Calculated properties

formula; symmetry; system; experiment; theory; result
SrHfSb4; Aem2; tungsten dopant on a hafnium site, 1/4 substitution; -; DFT (PBE); "lattice constant a 18.45 angstrom; b-axis length 6.226 angstrom; c-axis length 6.068 angstrom; mean dopant–neighbour distance over the 9 closest atoms 3.030 angstrom; relative change in volume per atom 0.257 %"
Fe3Sn; P6_3/mmc; -; a = 5.46, c = 4.36 Å (DO19); DFT (PBEsol); "lattice constant a 5.364 angstrom; c-axis length 4.248 angstrom; density ρ 8.982 g/cm3; mean distance to the closest neighbouring atom 2.503 angstrom; minimum nearest-neighbour distance 2.442 angstrom"
ScSbSe2Te; R3m; -; -; r2SCAN+D3(BJ); "lattice constant a 4.012 angstrom; c-axis length 29.19 angstrom; density ρ 5.536 g/cm3; mean distance to the closest neighbouring atom 2.800 angstrom; mean interatomic distance between antimony and its 6 nearest neighbouring atoms 2.915 angstrom"
Hg2STe; P-4m2; with -0.5% equibiaxial strain applied parallel to (001); -; DFT (PBE); "lattice constant a 4.461 angstrom; c-axis length 6.350 angstrom"